CoSi(BO₃)₂ (space group R-3) / r2SCAN+U / electrons per atom (filled shells, Co 3d): 7.2 / band centre from the valence band top (filled shells, Co 3d): -2.11 eV / electrons per atom (filled shells, Si 3p): 1.0 / band centre from the valence band top (filled shells, Si 3p): -6.46 eV / electrons per atom (filled shells, B 2p): 1.0 / band centre from the valence band top (filled shells, B 2p): -5.51 eV
CaIr2GeSi (space group I4mm) / r2SCAN meta-GGA / electrons per atom (filled shells, Ir 5d): 8.2 / band centre from the Fermi level (filled shells, Ir 5d): -3.44 eV / electrons per atom (filled shells, Ge 4s): 1.5 / band centre from the Fermi level (filled shells, Ge 4s): -9.64 eV / electrons per atom (filled shells, Ge 4p): 3.1 / band centre from the Fermi level (filled shells, Ge 4p): -4.18 eV